anti-CdI2-type Ti₂O / GGA-PBEsol / density of electronic states g(E) within roughly 0.2 eV on either side of the Fermi level 0.364 states/eV per atom / Fermi velocity averaged over the Fermi surface 3.688 10⁵ m/s / unscreened plasma energy averaged over polarisation directions 3.665 eV / ħω_p,ab 3.015 eV / ħω_p,c 4.703 eV / bulk resistivity × MFP, directional mean 15.87 10⁻¹⁶ Ω m²